Computed values

Compound & Symmetry & Case & Functional & Remark & Result \\
\hline
TaNb2VO10 & Pm & -2% uniaxial strain along [010] & PBEsol+U & doubtful: the differences between the cells may be largely numerical noise or rounding & hole conductivity effective mass (directional harmonic mean) 2.565 mₑ \\
Sn3SSe5 & P3m1 & -1.5% uniaxial strain parallel to [0001] & PBE & - & hole conductivity effective mass (directional harmonic mean) 0.479 mₑ \\
magnesium telluride & P6_3mc & - & PBE & - & hole conductivity effective mass (directional harmonic mean) 0.456 mₑ \\
GaAlO3 & R32 & (11-20) plane strained biaxially by -3.6% & PBEsol & doubtful & hole conductivity effective mass (directional harmonic mean) 1.792 mₑ \\
Al4P2AsSb & Pmm2 & (010) plane strained biaxially by -1% & PBEsol & doubtful & hole conductivity effective mass (directional harmonic mean) 0.360 mₑ \\
palladium ditelluride & - & free-standing 2D crystal, under an in-plane biaxial strain of -2% & PBEsol & - & hole conductivity effective mass (directional harmonic mean) 0.326 mₑ; E_strain 6.049 meV atom⁻¹; mean in-plane 2D stress (positive = tensile) -0.752 N/m \\
TaNbO5 & P21/m & +2.25% shear strain between [100] and [010] & PBE & - & hole conductivity effective mass (directional harmonic mean) 2.245 mₑ \\
SnSi2O6 & C222 & at 4 GPa & BLYP & doubtful & hole conductivity effective mass (directional harmonic mean) 2.352 mₑ \\
MgZnSnSe4 & I-4 & +1.5% shear strain between [001] and [100] & PBEsol & - & hole conductivity effective mass (directional harmonic mean) 0.373 mₑ; E_strain 0.463 meV atom⁻¹; shear stress σs 0.373 GPa \\
LuBiAl2O6 & R3 & -2.4% biaxial strain in the (0001) plane & PBEsol & - & hole conductivity effective mass (directional harmonic mean) 1.623 mₑ \\
B4N3P & Cm & +3.6% shear strain between [010] and [100] & GFN1-xTB (tight binding) & - & hole conductivity effective mass (directional harmonic mean) 0.545 mₑ; E_strain 6.116 meV atom⁻¹; shear stress σs 7.316 GPa \\
PbAl2HfO6 & Imm2 & - & PBE & - & hole conductivity effective mass (directional harmonic mean) 1.299 mₑ \\